Calculated properties

| formula | symmetry | case | theory | result |
|---|---|---|---|---|
| RbK₂CrF₆ | Fm3̄m, cubic | - | DFT-r2SCAN | highest spin moment of any atom 2.870 μ_B |
| Mo$_{4}$S$_{5}$Se$_{3}$ | No. 6 | (001) plane strained biaxially by -2.4%, remaining dimensions unchanged | PET-OMAD-S+D3(BJ) (machine-learned potential) | total energy per atom referenced to zero strain 18.28 meV/atom; average in-plane normal stress (+ tensile, − compressive) -7.449 GPa |